Calculated properties

According to r2SCAN+rVV10, orthorhombic S$_4$Sc$_2$Y (space group #63) has a net moment of 0.00 μB per atom.
According to r²SCAN, orthorhombic P$_3$V$_2$W$_{15}$ (space group #38) has a net moment of 0.00 μB per atom.
At the r2SCAN+rVV10 level, K2AgCuO4 (space group Pmmm) shows a net moment of 0.00 μB per atom.
At the r2SCAN+rVV10 level, monoclinic Cu$_3$InSe$_5$Sn (space group #8) shows a net moment of 0.00 μB per atom.
According to r2SCAN+rVV10, cubic rubidium hexachloroplumbate(IV) (Rb$_2$PbCl$_6$) (space group #225) has a net moment of 0.00 μB per atom.
According to r2SCAN+rVV10, RbV2Se4 (space group Pnnm) has a net moment of 0.00 μB per atom.
At the r²SCAN level, PtMn3C (space group Pm-3m, #221) shows a net moment of 0.00 μB per atom.
According to GGA-PBE, tetragonal MnNiP (space group #129) has a net moment of 0.00 μB per atom.
At the r²SCAN level, monoclinic BaCdO$_6$Si$_2$ (space group #15) shows a net moment of 0.00 μB per atom.
According to r²SCAN, K2SiSe3 (space group C2/m) has a net moment of 0.00 μB per atom.
At the r2SCAN+rVV10 level, trigonal Ag$_2$BaS$_2$ (space group #164) shows a net moment of 0.00 μB per atom.
At the r²SCAN level, NaYMgF6 (space group P3) shows a net moment of 0.00 μB per atom.
According to r²SCAN, tetragonal BaFIrSb (space group #129) has a net moment of 0.00 μB per atom.
According to HSE, betaII-lithium zinc orthosilicate has a net moment of 0.00 μB per atom.
At the GGA-PBE level, monoclinic BiCs$_5$Te (space group #6) shows a net moment of 0.00 μB per atom.
According to r2SCAN+U, orthorhombic AlLi$_2$MoO$_4$ (space group #36) has a net moment of 0.00 μB per atom.
At the r2SCAN+U level, monoclinic F$_{15}$Tc$_2$V$_3$ (space group #5) shows a net moment of 0.10 μB per atom.
According to r2SCANh, CuFeF6 (space group R-3) has a net moment of 0.38 μB per atom.
At the HSE level, orthorhombic diiron trioxide (Fe$_2$O$_3$) (space group #74) shows a net moment of 0.50 μB per atom. As measured, Fe2O3 (γ, Fd-3m) has a saturation moment per atom of 0.48 μB (per Fe8/3O4 formula unit).
At the HSE level, tetragonal InKTe$_2$ (space group #122) shows a net moment of 0.00 μB per atom.
According to r²SCAN, Na2Bi (space group P6/mmm) has a net moment of 0.00 μB per atom.
According to r²SCAN, monoclinic Ca$_2$InIr$_2$ (space group #15) has a net moment of 0.00 μB per atom.
At the r2SCAN+rVV10 level, hexagonal CaNaSb (space group #194) shows a net moment of 0.00 μB per atom.
According to r²SCAN, trigonal C$_3$Ta$_2$Y (space group #164) has a net moment of 0.00 μB per atom.